At the r2SCAN level, hexagonal AlBe4Pt (P-6m2) shows a phonon-limited resistivity at 300 K of 64.9 μΩ cm.

At the r2SCAN level, hexagonal Al3Be4SiY4 (P-6m2) shows a phonon-limited resistivity at 300 K of 46.1 μΩ cm.

According to r2SCAN, CoNi3Be4 (Im-3m) has a phonon-limited resistivity at 300 K of 3.7 μΩ cm.

According to r2SCAN, rhombohedral O8PbPt4Rh3 (R-3m) has a phonon-limited resistivity at 300 K of 67.0 μΩ cm.

At the r2SCAN level, orthorhombic Ga2NiSc (Cmcm) shows a phonon-limited resistivity at 300 K of 19.5 μΩ cm.

At the PBEsol level, Sc6C2O2N (C2/m) shows a phonon-limited resistivity at 300 K of 19.4 μΩ cm.

According to r2SCAN, tetragonal CoNi4Si8Zn2 (I-4m2) has a phonon-limited resistivity at 300 K of 11.8 μΩ cm.

According to PBEsol, Ti5In2C3 (R-3m) has a phonon-limited resistivity at 300 K of 13.5 μΩ cm.

According to r2SCAN, tetragonal Ni3PdZn4 (P4/mmm) has a phonon-limited resistivity at 300 K of 5.0 μΩ cm.

At the r2SCAN level, cubic HfMoTc2 (Fm-3m) shows a phonon-limited resistivity at 300 K of 14.8 μΩ cm.

At the PBEsol level, Sr9O7 (P-3m1) shows a phonon-limited resistivity at 300 K of 62.0 μΩ cm.

At the r2SCAN level, LiAg2Sb (I4/mmm) shows a phonon-limited resistivity at 300 K of 30.9 μΩ cm.